First-principles data

Compound & Space group & System & Method & Remark & Result \\
\hline
the reaction AlCl* + H* → Al* + HCl* on Al/Ni-terminated NiAl(110) & - & - & rev-vdW-DF2 & this method puts whole depositions too far uphill & reaction energy at infinite separation of the adsorbed species 2.20 eV \\
4H-silicon carbide & P63mc & Pt_Si defect, Si(h) site, total magnetization 2 μ_B (q = 0) and 3 μ_B (q = -1) & DD-r2SCAN & the spin is unsure; such values missed their lab check & relaxation energy in charge state 0, from the equilibrium geometry of charge state -1 0.29 eV; Huang–Rhys factor for lattice relaxation after the charge-state change -1 → 0, evaluated in charge state 0 4.0; ħω_eff, charge state q = 0, along the 0/-1 configuration coordinate 60 meV; relaxation energy in charge state -1, from the equilibrium geometry of charge state 0 0.31 eV; Huang–Rhys factor for lattice relaxation after the charge-state change 0 → -1, evaluated in charge state -1 4.2; ħω_eff, charge state q = -1, along the 0/-1 configuration coordinate 63 meV \\
the gas-phase dissociative electron attachment e⁻ + ZrCl4(PH3) → ZrCl4⁻ + PH3 & - & - & PBE0-D3(BJ)//ωB97X-D3(BJ) & not checked against measurements & thermochemical threshold at 0 K -1.13 eV \\
MeNHNH2 adsorbed on bare Cu(111) & - & coverage 1.14 per nm², intact & r2SCAN+rVV10 & this method missed its lab check & E_slab+ads − E_slab − E_ads,free -1.13 eV \\
F⁻-promoted Si–O bond hydrolysis of the SiO2 cluster model SiF3-OSi(OH)3 in water & - & plus 3 explicit H2O, etchant conc. 1 M, proceeding associatively & ωB97M-V/C-PCM//B3LYP-D4 & this method missed its lab check & effective activation Gibbs energy at 25 °C (maximum rise above the lowest preceding minimum, reactants and off-path minima included) 69.0 kJ mol⁻¹; log10 of the per-bond transition state theory rate in s⁻¹ at 25 °C in 1 M etchant 0.7 \\
Cl interstitial in amorphous Ga-Zn-O (Ga:Zn = 2:1) & - & at a site where it rests at charge -1 as a chloride ion, with Cl bonded to Zn at 2.48 Å, Zn at 2.56 Å, Ga at 2.70 Å, Zn at 2.77 Å, Fermi level at the conduction band minimum, against ½Cl2 & HSE06 & a learned potential made the glass; not checked against measurements; one site in one model & ΔE_f (charge -1) -1.93 eV \\
anatase TiO2 co-doped with 1 Ga and 1 Ta on Ti sites per 8 formula units & - & lowest-energy configuration found, relaxed to zero stress, space group P-42m & DD-PBE0 on r2SCAN+rVV10 geometries & not checked against measurements & calculated E_gap 3.7 eV \\
otherwise H-terminated Si(110) & - & band of the Si-Cl stretch of Cl bonded to Si (mixed with the motion of the slab's own bonds; one mode per cell) at the reacting site after the step SiHCl3(g) → SiHCl2* + Cl* (at two bonded surface atoms (bare Si and bare Si)), 1.3 nm² surface cell & PBEsol & the product may have lower forms & vibrational frequency in the harmonic approximation 506 cm-1 \\
Si-N bond breaking by H2O (HF-assisted, aqueous, Si3N4 cluster model Si(NH2)3-N(SiH3)2) & - & plus 3 explicit H2O, etchant conc. 1 M, proceeding associatively & LC-ωPBE-D3(BJ)/SMD//B3LYP-D4 & this method missed its lab check & INT6 adduct free energy at 25 °C referenced to infinitely separated reactants -19.2 kJ mol⁻¹; Gibbs energy of the seventh transition state relative to the separated reactants (Si-N breaks, 25 °C) -9.2 kJ/mol; ΔG of the product complex vs. separated reactants (25 °C) -80.4 kJ mol⁻¹ \\
zinc-blende AlAs & F-43m & interstitial Cu, charge +1 & HSE06 & - & Cu–As distance to the 4 nearest As neighbors 2.50 Å; Cu–As bond-stretching stiffness for each of the 4 As atoms closest to Cu 2.5 eV/Å²; Cu–Al distance to the 6 nearest Al neighbors 2.88 Å; Cu–Al bond-stretching stiffness for each of the 6 Al atoms closest to Cu 0.8 eV/Å² \\
gas-phase reaction SiMe4 + HF → SiMe3F + CH4 & - & - & ωB97M-V//PBE0-D3(BJ) & not checked against measurements; the barrier from the reactants' complex may be much higher & one-step barrier height in enthalpy at 298 K with respect to the free reactants 141.2 kJ mol⁻¹; G_TS − ΣG(separated reactants) at 298 K and 1 bar, one step 180 kJ mol⁻¹; G_TS − ΣG(separated reactants) at 500 K and 1 bar, one step 208 kJ mol⁻¹; G_TS − ΣG(separated reactants) at 700 K and 1 bar, one step 236 kJ mol⁻¹ \\
dissociation of adsorbed SiH3N(CH3)2 into adsorbed N(CH3)2 and SiH3 on Si-terminated ZrSi2(021) (lattice parameters c < a < b) & - & - & optB88-vdW//rev-vdW-DF2 & not checked against measurements & reaction energy at infinite separation of the adsorbed species -1.23 eV \\